{"compound": "HfGeSi₂O₈", "space_group": "P3m1, #156", "method": "DFT (r2SCAN)", "hole conductivity effective mass (directional harmonic mean) [m₀]": 1.987}
{"compound": "GaIn₂P₃", "space_group": "P3m1, #156", "system": "[0001] axis strained uniaxially by -0.75%", "method": "DFT-LDA", "hole conductivity effective mass (directional harmonic mean) [m₀]": 0.146}
{"compound": "CaMg₂AsBi", "space_group": "P3m1, #156", "method": "DFT-LDA", "hole conductivity effective mass (directional harmonic mean) [m₀]": 0.196}
{"compound": "KLaHfTiO6", "space_group": "F-43m", "method": "DFT (PBEsol)", "remark": "doubtful", "hole conductivity effective mass (directional harmonic mean) [m₀]": 1.277}